Computed values

vdW-DF2 predicts that Hf1 S1 Se3 Ti1 in P3m1, #156 has a density of states within about 0.2 eV of the Fermi level of 0.132 states/eV per atom.